Computed values

[r²SCAN] KSc3Te4(0001) slab (space group R-3m): work function = 1.65 eV
[r²SCAN] CoSb3(100) slab (space group Im-3), no spin: work function = 4.68 eV
[r2SCAN+rVV10] Li2MgGe3(110) slab (space group Cmcm): work function = 3.24 eV
[r²SCAN] Tm2BiO2(001) slab (space group I4/mmm): work function = 5.35 eV